LaScSi2O7 (C2) / SevenNet-l3i5 (machine-learned potential) / formation energy: -3.18 eV per atom
Cd2ZrSiO6 (Fm-3m) / DFT-LDA (remark: doubtful: it includes the strain energy of another functional's geometry) / formation energy: -2.43 eV per atom
Zr5SiN8 (R-3m) / GGA-PBE / formation energy: -1.27 eV per atom
LiMgF3 (Cmcm) / GGA-PBEsol (remark: doubtful: it includes the strain energy of another functional's geometry) / formation energy: -3.21 eV per atom
Ca2AgSn (Amm2) / GGA-PBEsol / formation energy: -0.49 eV per atom
MgCd2ZnO4 (P3m1) / revPBE / formation energy: -1.44 eV per atom
thallium lead iodide (Cmcm) / PET-MAD-S 1.6 (machine-learned potential) / formation energy: -0.92 eV per atom
TaSiC2 (P3m1), P3m1 order with 38% unlike pairs / GGA-PBEsol (remark: doubtful: it includes the strain energy of another functional's geometry) / formation energy: 0.06 eV per atom
MgCd2Zn3O6 (Cm) / GGA-PBEsol / formation energy: -1.50 eV per atom
In6TeO12 (R-3) / GGA-PBE (remark: doubtful: it includes the strain energy of another functional's geometry) / formation energy: -1.34 eV per atom
SrLaAuSi3 (Amm2) / PET-MAD-S 1.6 (machine-learned potential) / formation energy: -0.73 eV per atom
LaAgAl3 (I4mm) / AM05 / formation energy: -0.41 eV per atom